Simulation summary

formula  space group  case  method  remark  result
Al2CO  R-3m, No. 166  biaxial ε∥ = +2.25%, (10-10) plane  r2SCAN meta-GGA  without LO-TO splitting  highest phonon wavenumber at q = 0 (without LO–TO splitting) 754 cm⁻¹
ordered Li2S0.5Se0.5  R-3m, No. 166  -  HSE06 hybrid DFT  -  theoretical smallest valence-to-conduction band gap at the same k-point 4.559 eV
TlSe-type In0.5Ga0.5Te  I4/mcm, No. 140  -  PET-OMAD-S (machine-learned potential)  -  formation energy per atom -0.27 eV atom⁻¹
GeClBr  Pnma, No. 62  -  rVV10  -  V/N 27.1 Å^3/atom
A-Gd2O3  -  biaxial ε∥ = -2.4%, (10-10) plane  DFT (PBEsol)  -  lowest optical-branch frequency at the BZ center (negative for an imaginary mode) 107.3 cm⁻¹
GaSc2P  Cmcm, No. 63  biaxial ε∥ = -1%, (001) plane  r2SCAN meta-GGA  -  first-shell Ga bond distance (max.) 3.078 Å; lattice strain Δd/d0 of the (001) planes 0.721 %
AgCsPo  P4/nmm, No. 129  biaxial ε∥ = +1%, (001) plane  PET-MAD-S 1.6 (machine-learned potential)  -  V/N 38.4 Å^3/atom
CdPb4Te5  I4/m, No. 87  -  DFT (PBEsol)  without LO-TO splitting  highest phonon wavenumber at q = 0 (without LO–TO splitting) 108 cm⁻¹